gas-phase DEA reaction C2F5CH2OH + e⁻ → CF3CF2CHOH + H⁻, parent molecule: 2,2,3,3,3-pentafluoro-1-propanol / PBE0-D3(BJ)//ωB97X-D3(BJ) (remark: not checked against measurements) / thermochemical threshold Eth(0 K) 3.24 eV
gas-phase ion-pair formation e⁻ + SnMeBr3 → SnBr3⁻ + CH3⁺ + e⁻ / CCSD(T)//ωB97X-D3(BJ) (remark: not checked against measurements) / thermochemical threshold Eth(0 K) 8.56 eV
the gas-phase dissociative ionization e⁻ + Ru(C6H6) → Ru⁺ + C6H6 + 2 e⁻ / PBE0-D3(BJ)//ωB97X-D3(BJ) (remark: not checked against measurements; an atom's spin-orbit lowering may be too small) / thermochemical threshold Eth(0 K) 9.08 eV
gas-phase dissociative electron attachment e⁻ + Cu(OMe) → Cu⁻ + OCH3 / B2GP-PLYP-D3(BJ)//ωB97X-D3(BJ) (remark: not checked against measurements) / thermochemical threshold Eth(0 K) 1.44 eV